{"formula": "ScCo3C", "sg": "Pm-3m", "xc": "r2SCAN", "compression modulus [GPa]": 174}
{"formula": "RuFe₄V₅", "sg": "P4/mmm", "xc": "r2SCAN", "intensity reflection coefficient at 450 nm [%]": 54, "intensity reflection coefficient at 550 nm [%]": 50, "intensity reflection coefficient at 633 nm [%]": 51, "intensity reflection coefficient at 650 nm [%]": 51}
{"formula": "Nd₂(C₃H₂O₆)₃·6H₂O", "sg": "R32", "xc": "r2SCAN+rVV10", "remark": "4f levels left out", "energy above hull (E_hull) [meV atom⁻¹]": 69, "theoretical density [g/cm^3]": 2.37}
{"formula": "Sn₇In₂Ba₃", "sg": "R3̄m", "xc": "r2SCAN", "intensity reflection coefficient at 450 nm [%]": 64, "intensity reflection coefficient at 550 nm [%]": 66, "intensity reflection coefficient at 633 nm [%]": 70, "intensity reflection coefficient at 650 nm [%]": 71}
{"formula": "ZnCu₂Mg₈", "sg": "Immm", "xc": "r2SCAN", "average Bader volume of Mg [Å³]": 8.1, "average Bader volume of Cu [Å³]": 48.0, "average Bader volume of Zn [Å³]": 46.8}
{"formula": "V₄Mn₂Na₆O₁₅", "sg": "P2/c", "xc": "r2SCAN+U", "effective density of states for holes at T = 300 K [per cm³]": 5.4e+20, "splitting between the top valence band and the next same-spin band [eV]": 0.00, "energy spacing ΔE between the α- and β-spin valence-band tops [eV]": 1.52}
{"formula": "InAg₃Ba₃Te₆", "sg": "Cmc2₁", "xc": "r2SCAN+rVV10", "average volume per atom [Å³ per atom]": 33}
{"formula": "Rb4Ac3PuTe8", "sg": "R-3m", "xc": "r2SCAN+rVV10", "Pu 5f electron count per atom (filled states)": 5.3, "centre of gravity of the occupied Pu 5f states with respect to the top of the valence band [eV]": -0.62, "Te 5s electron count per atom (filled states)": 1.7, "centre of gravity of the occupied Te 5s states with respect to the top of the valence band [eV]": -9.81, "Te 5p electron count per atom (filled states)": 4.7, "centre of gravity of the occupied Te 5p states with respect to the top of the valence band [eV]": -1.46}
{"formula": "Pu₂ScNa₃S₆", "sg": "C2/m", "xc": "r2SCAN", "electron effective mass [m_e]": 37.00}
{"formula": "CuTbS₂", "sg": "P2₁/c", "xc": "HSE06", "remark": "4f levels left out", "calculated band-gap energy [eV]": 2.2}
{"formula": "C₁₆H₁₃BrO₂S", "sg": "P1̄", "xc": "r2SCAN+rVV10", "calculated minimum direct band gap [eV]": 2.82}
{"formula": "V3Ga", "sg": "P4/mmm", "xc": "r2SCAN", "real part of the dielectric function at 633 nm": 3.1, "ε_2 at 633 nm": 29}
{"formula": "UBi₂Na₂S₆", "sg": "C2/m", "xc": "r2SCAN+rVV10 shifted to the HSE06 gap", "static refractive index n(0)": 2.48, "high-frequency dielectric constant": 6.17, "n(589 nm)": 2.62, "double refraction at long wavelengths": 0.283, "optical anisotropy Δn (589 nm)": 0.344, "absorption threshold for vertical transitions at α = 1 μm⁻¹ [eV]": 2.66}
{"formula": "AlIr₂Mg", "sg": "P4/mmm", "xc": "r2SCAN", "DOS at E_F with SOC [per eV per atom]": 0.29, "E_coh (SOC) [eV/atom]": 5.24}
{"formula": "Al₂ZnCu₄Fe", "sg": "P4/mmm", "xc": "r2SCAN", "Fe 3d electron count per atom (filled states)": 6.7, "normalized first moment of the occupied Fe 3d projected density of states about E_F [eV]": -2.88, "Cu 3d electron count per atom (filled states)": 9.7, "normalized first moment of the occupied Cu 3d projected density of states about E_F [eV]": -3.80, "Zn 3d electron count per atom (filled states)": 10, "normalized first moment of the occupied Zn 3d projected density of states about E_F [eV]": -8.01}
{"formula": "Mg2GaNbN4", "sg": "Pmn21", "xc": "r2SCAN", "compression modulus [GPa]": 147}
{"formula": "Pr4Ga2O9", "sg": "P21/c", "xc": "r2SCAN shifted to the HSE06 gap", "static refractive index n(0)": 1.88, "high-frequency dielectric constant": 3.54, "n(589 nm)": 1.91, "double refraction at long wavelengths": 0.014, "optical anisotropy Δn (589 nm)": 0.015, "Abbe's number": 41}
{"formula": "Pt₇YSb₂", "sg": "I4/mmm", "xc": "r2SCAN", "DOS at E_F with SOC [per eV per atom]": 0.29}
{"formula": "AlMg₃Ba₂", "sg": "R3̄m", "xc": "r2SCAN", "5d-projected local density of states at the Fermi level per eV per barium atom": 1.28, "3p-projected local density of states at the Fermi level per eV per aluminum atom": 0.63}
{"formula": "Cs2Ni3PuF12", "sg": "C2/m", "xc": "r2SCAN+U", "principal EFG component V_zz at the Cs site [×10²¹ V/m²]": -1.06, "cesium electric field gradient (EFG) asymmetry parameter": 0.60, "magnitude of the Cs quadrupole coupling constant [MHz]": 0.088, "frequency of the uppermost Cs NQR line [MHz]": 0.018}
{"formula": "In₃Ru", "sg": "P4₂/mnm", "xc": "r2SCAN", "elastic stiffness C11 [GPa]": 165, "elastic stiffness C12 [GPa]": 63.9, "elastic stiffness C13 [GPa]": 69.1, "elastic stiffness C33 [GPa]": 122, "elastic stiffness C44 [GPa]": 65.8, "elastic stiffness C66 [GPa]": 63.1}
{"formula": "InCuIrNb", "sg": "F4̄3m", "xc": "r2SCAN", "NN Ir–In separation [Å]": 2.75, "NN Nb–Cu separation [Å]": 2.75, "NN Nb–Ir separation [Å]": 2.75}
{"formula": "C5H9Cl2N3", "sg": "P21/c", "xc": "r2SCAN+rVV10", "NN H–N separation [Å]": 1.02, "NN C–H separation [Å]": 1.08, "NN C–N separation [Å]": 1.35, "NN H–Cl separation [Å]": 1.99}
{"formula": "Ga₄ZnMg₃", "sg": "C2/m", "xc": "r2SCAN", "Zn 3d electron count per atom (filled states)": 10, "normalized first moment of the occupied Zn 3d projected density of states about E_F [eV]": -7.90, "Ga 4s electron count per atom (filled states)": 1.4, "normalized first moment of the occupied Ga 4s projected density of states about E_F [eV]": -6.22, "Ga 4p electron count per atom (filled states)": 2.7, "normalized first moment of the occupied Ga 4p projected density of states about E_F [eV]": -3.22}